First-principles data

Task: estimate the r2SCAN meta-GGA result for Li3LaAs2 [P-3m1].
Answer: median of the optical transition energies 3.565 eV

Task: estimate the r2SCAN meta-GGA result for rock-salt MgTe (+1% uniaxial strain along [001], other dimensions held).
Answer: median of the optical transition energies 4.853 eV

Task: estimate the TASK result for HgS [R3m, rhombohedral].
Answer: median of the optical transition energies 4.212 eV

Q: What does r2SCAN meta-GGA give for Bi₂O₂Te [I4/mmm, tetragonal]?
A: The median of the optical transition energies is 3.515 eV.

Q: What does DFT (PBEsol) give for Ge₂SiN₄ [I4̄2d, tetragonal] (+1% uniaxial strain along [001])?
A: The median of the optical transition energies is 8.417 eV, the E_strain is 0.593 meV per atom and the uniaxial tensile stress (negative in compression) is 1.845 GPa.

Task: estimate the DFT (PBEsol) result for Cs₆OS₂ [P3̄m1, trigonal] (at 0.5 GPa).
Answer: median of the optical transition energies 5.477 eV

Task: estimate the DFT (PBEsol) result for Ca₂TeSe₂ [I4/mmm, tetragonal].
Answer: median of the optical transition energies 3.469 eV

Q: What does SCAN give for YScO₃ [Pnma, orthorhombic]?
A: The median of the optical transition energies is 8.855 eV.

Q: What does r2SCAN meta-GGA give for Lu2TaNbO8 [P2]?
A: The median of the optical transition energies is 8.971 eV.

Q: What does revTPSS give for Cs₄Te₃Se [Pm, monoclinic]?
A: The median of the optical transition energies is 4.883 eV.

Task: estimate the r²SCAN0 result for SiH4 [C2/c] (at 2 GPa) (remark: doubtful: the result may owe much to the strain of another method's geometry).
Answer: median of the optical transition energies 10.96 eV

Q: What does DFT (PBEsol) give for BaIn₄O₇ [Pmmn, orthorhombic]?
A: The median of the optical transition energies is 7.162 eV.

Task: estimate the r2SCAN meta-GGA result for CsRbSn₂O₃ [R3̄m, rhombohedral].
Answer: median of the optical transition energies 5.102 eV

Q: What does HSE06+BSE give for SrBiO3 [C2/m]?
A: The median of the optical transition energies is 3.579 eV.

Q: What does AK13 give for HfSi₃C₄ [Amm2, orthorhombic] (Pm order)?
A: The median of the optical transition energies is 6.292 eV.

Q: What does rev-vdW-DF2 give for Mg₂Ge₃ZnO₆ [Pm, monoclinic]?
A: The median of the optical transition energies is 5.573 eV and the mh* (harmonic average over directions) is 1.263 m_e.